Q: What does rev-vdW-DF2 give for atomic Br adsorbed on Al-terminated Al3Ta(110) precovered with 17.9 Ta per nm² (1.4 nm² cell)?
A: The shortest bond from adsorbate Br to surface Ta is 2.72 Å.